Calculated properties

1. MgZr7 (Immm): GGA-PBEsol density of states within about 0.2 eV of the Fermi level 0.897 states/eV per atom
2. BaAuP (I-4m2): AM05 density of states within about 0.2 eV of the Fermi level 0.151 states/eV per atom
3. Fe6AlGe (P-6m2), no spin: optPBE-vdW density of states within about 0.2 eV of the Fermi level 2.543 states/eV per atom, energy relative to the ferromagnetic start 283.1 meV per Fe atom
4. WRu8 (I4/mmm): HSE06 density of states within about 0.2 eV of the Fermi level 0.829 states/eV per atom
5. Pt3Al (Pmmn): vdW-DF density of states within about 0.2 eV of the Fermi level 0.818 states/eV per atom
6. gallium(II) sulfide (P63/mmc), started as NiAs type: MVS (remark: doubtful) density of states within about 0.2 eV of the Fermi level 0.289 states/eV per atom
7. WCu7 (Fm-3m), on the lattice of WCo7: BEEF-vdW density of states within about 0.2 eV of the Fermi level 0.788 states/eV per atom, spin polarisation near the Fermi level -24.77 %, largest spin moment on one atom 0.736 μB
8. Mg2IrCuO6 (R3): optPBE-vdW density of states within about 0.2 eV of the Fermi level 0.679 states/eV per atom
9. SrPtGa2Si (I4mm): GGA-PBEsol density of states within about 0.2 eV of the Fermi level 0.396 states/eV per atom
10. Nb5V2 (I4/mmm): GGA-PBEsol (remark: doubtful: the average over energy may be far from the value at the Fermi level itself, and can even change the other way) density of states within about 0.2 eV of the Fermi level 1.507 states/eV per atom
11. ZrTiZnGa (I-4m2), -3.6% biaxial strain in the (001) plane, other dimensions held: r²SCAN density of states within about 0.2 eV of the Fermi level 0.690 states/eV per atom, mean Fermi velocity 3.662 10⁵ m/s, energy relative to the unstrained cell 38.70 meV/atom, mean in-plane stress, positive in tension -10.58 GPa
12. rock-salt InAs (Fm-3m), at 2 GPa: LDA density of states within about 0.2 eV of the Fermi level 0.523 states/eV per atom, mean Fermi velocity 9.035 10⁵ m/s
13. Hf2Co3Ni4 (C2/m), -1.6% biaxial strain in the (010) plane: GGA-PBEsol density of states within about 0.2 eV of the Fermi level 0.919 states/eV per atom, spin polarisation near the Fermi level -20.97 %, largest spin moment on one atom 0.890 μB, energy relative to the unstrained cell 7.101 meV/atom, mean in-plane stress, positive in tension -5.810 GPa
14. La4NiPt3Sn2 (Cm), +2% biaxial strain in the (010) plane, other dimensions held: v2-sregTM density of states within about 0.2 eV of the Fermi level 0.708 states/eV per atom
15. Al2Mo5 (C2/m): HSE06 density of states within about 0.2 eV of the Fermi level 0.492 states/eV per atom
16. Hf3NbCN3 (Amm2), -1% biaxial strain in the (001) plane: MS-PBEl density of states within about 0.2 eV of the Fermi level 0.284 states/eV per atom